First-principles data

| compound | symmetry | system | method | remark | result |
|---|---|---|---|---|---|
| tantalum diboride (TaB2) | P6/mmm | H interstitial migration, no tunneling, in the fastest direction, within the (001) plane | PBEsol + harmonic transition-state theory on rescaled r2SCAN geometries and vibrations | not checked against measurements; the real crystal is probably full of vacancies, unlike this ideal one; most of the impurity would be trapped at vacancies, so a measured diffusivity would be lower | log10 of the diffusion coefficient in m²/s at 100 °C -12.5; log10 of the diffusion coefficient in m²/s at 400 °C -9.8; log10 of the diffusion coefficient in m²/s at 800 °C -8.6; apparent activation energy of the diffusion coefficient at 400 °C 0.44 eV; log10 D_0 (D_0 in m²/s, T = 400 °C) -6.5 |
| zinc-doped wurtzite BeO (50% of cation sites) | - | stress-free, one quasi-random Be24Zn24O48 cell | r²SCAN | the same calculation in HSE06 missed its lab check | computed VBM–CBM gap (counting any defect levels) 3.09 eV |
| Cl-covered Si0.75Ge0.25(001)-2×1, strained to the lattice of Si (−1.0%) | - | reaction GeH4(g) + Cl* → H* + GeH3Cl(g) (exchange with a surface group; the two bonds swap partners) at a surface Si atom, 2.36 nm² cell | transition-state theory on RPBE//r2SCAN+rVV10 | not checked against measurements; one random arrangement of the alloy | log10 of the rate in s⁻¹ per unoccupied site for gas-phase reactant at 1 Torr crossing the barrier at 400 °C -13.6; log10 of the rate in s⁻¹ per unoccupied site for gas-phase reactant at 1 Torr crossing the barrier at 600 °C -9.7; log10 of the rate in s⁻¹ per unoccupied site for gas-phase reactant at 1 Torr crossing the barrier at 800 °C -7.3; log10 of the rate in s⁻¹ per unoccupied site for gas-phase reactant at 1 Torr crossing the barrier at 1000 °C -5.5 |
| reaction RuCp2* → Ru(Cp)* + (Cp)* on Al-terminated RuAl(100) | - | - | optB88-vdW//rev-vdW-DF2 | the same calculation in rev-vdW-DF2 missed its lab check; the saddle is mainly another motion than the bond's breaking | reaction barrier measured from the adsorbed reactant 1.66 eV; transition-state energy referenced to the vapor-phase reactant 1.01 eV |
| tantalum(IV) carbide (TaC) | Fm-3m | vacancy-assisted Li migration, on Ta's site, paired with a vacancy of Ta, rich limits set by the pure elements or spontaneous vacancies, ignoring other compounds | RPBE on r2SCAN geometries | the same calculation in r2SCAN missed its lab check; the lowest pair isn't fully relaxed; may not be converged with the cell's size; diffusion in real samples may be far faster | diffusion activation energy at the equilibrium vacancy concentration under Ta-rich conditions 7.23 eV; diffusion activation energy at the equilibrium vacancy concentration under C-rich conditions 6.82 eV |
| a free-standing (112) film of 8 cation layers cut from tetragonal (P42/nmc) ZrO2 | - | indexed on a 3.6 × 3.6 × 5.2 Å cell, at -3% biaxial strain, bare | HSE06 on r2SCAN+rVV10 geometries | this method missed its lab check; it may have no barrier to the lower form; only metastable; the k-mesh can miss a band edge | IP (bulk VBM, average of both sides) 7.89 eV |
| ZrCp(NMe2)3 adsorbed on Si(111), with one CH3 on each top Si atom | - | coverage 0.87 per nm², intact | ωB97M-V//r2SCAN+rVV10 | not checked against measurements | binding energy to the surface (negative if bound) -0.68 eV |
| NCHCHN(ads) on NiAl(110) with Al/Ni termination | - | - | r2SCAN+rVV10//rev-vdW-DF2 | the same calculation in rev-vdW-DF2 missed its lab check | formation energy (gas-phase references: NH3, CH4, H2) 3.17 eV |
| gaseous cyclo[CH2CH2CH2CH2CHCH] | - | 10 Pa in 100 Pa of N2 | unimolecular rate theory on PBE0-D3(BJ) | the same calculation in ωB97M-V missed its lab check on main-group rates; faster routes may be missing | log₁₀ of the overall single-step unimolecular decomposition rate (s⁻¹) at 100 °C -21.6; log₁₀ of the overall single-step unimolecular decomposition rate (s⁻¹) at 200 °C -14.3; log₁₀ of the overall single-step unimolecular decomposition rate (s⁻¹) at 300 °C -9.5; log₁₀ of the overall single-step unimolecular decomposition rate (s⁻¹) at 400 °C -6.1; onset temperature of one-step unimolecular decomposition, criterion k_tot = 0.01 s⁻¹ 580 °C |
| amorphous oxide of In and Ga in the atomic ratio 1:1 | - | In atom (bonded to 5 O at 2.04 to 2.25 Å), defect-free, quenched sample 4 | LAK on r2SCAN geometries | such values missed their lab check, which had only other elements; a learned potential made the glass | ¹¹⁵In NQCC (C_Q) -336 MHz |
| gas-phase dissociative electron attachment e⁻ + dioxane → C4H7O2 (SMILES [CH]1COCCO1) + H⁻ | - | parent molecule: 1,4-dioxane | PBE0-D3(BJ)//ωB97X-D3(BJ) | not checked against measurements | thermochemical onset at 0 K 3.33 eV |
| H2O + Ge(SiH3)4 → Ge(OH)(SiH3)3 + SiH4 (in water) | - | undissociated molecules at 1 mol/L in pure water, no explicit solvent | r2SCAN-D4/SMD//B3LYP-D4 | checked against only a few measurements | Gibbs free energy change for the reaction at 25 °C 20.3 kJ mol⁻¹ |
| dissociative electron attachment to gas-phase ReO(NH2) yielding Re(NH2)⁻ + O | - | - | PBE0-D3(BJ)//ωB97X-D3(BJ) | not checked against measurements; a structure keeps a stray imaginary mode | thermochemical onset at 0 K 6.05 eV |
| O vacancy holding one H in amorphous Ga-Zn oxide (Ga:Zn = 5:1) | - | charge +1, with H bonded to Ga at 1.55 Å, and 2.48 Å from the nearest O | r²SCAN | a learned potential made the glass; this method's wavenumbers just missed their lab check | frequency of the highest harmonic H mode 1961 cm-1; q_Bader(H) -0.37 e |
| amorphous SiO2 with 4.1 F per nm² | - | ligand transfer F* + BCl3 → Cl* + BFCl2, which hands Cl to a top Si atom (originally bonded to 3 O and 1 F), 1.45 nm² cell | ωB97M-V//r2SCAN+rVV10 | not checked against measurements; one patch of a glass that a learned potential made | ΔE_ads before reaction (negative if bound) -0.49 eV; energy of reaction between the separated reactants and the separated products -0.07 eV; reaction energy from the separated reactants to the adsorbed products, before desorption -0.27 eV; desorption energy of the gaseous reaction product 0.20 eV |
| amorphous 1:1:4 indium-gallium-zinc oxide | - | Zn atom (bonded to 4 O; 3.38 Å from the defect) at an O vacancy holding one H (charge -1; as H on metal; the missing O was bonded to 1 Ga and 2 Zn; nearest metals Zn at 1.6 Å, Zn at 1.7 Å, Zn at 2.1 Å, Zn at 2.2 Å and Zn at 3.3 Å) | r²SCAN | not checked against measurements; a learned potential made the glass; it may ionize in a larger cell; metals trap two of the electrons, and in HSE06 such forms are almost never as stable as charge +1; includes a lasting rearrangement of the glass; without the cell's charged background, about 0.2 eV higher per unit of positive charge; with the core hole its sign may differ | initial-state Zn 1s binding energy relative to the average for zinc in the defect-free film 0.36 eV; Zn 1s binding energy shift without final-state effects, relative to the same atom in the absence of the defect -0.16 eV |